DFT results

r2SCAN predicts that La3AuZn in Cmcm has a V_zz(Au) of -2.17 ×10²¹ V/m², an asymmetry parameter η of the Au EFG tensor of 0.31, an Au quadrupolar coupling constant C_Q (absolute value) of 28.7 MHz and a highest Au NQR frequency of 14.6 MHz.

r²SCAN with HSE06 band edges predicts that Ca on La's site in La2(SeO3)3 in Pnma (in the growth that favours it most) has a formation energy (E_F = E_g/2) of -0.06 eV.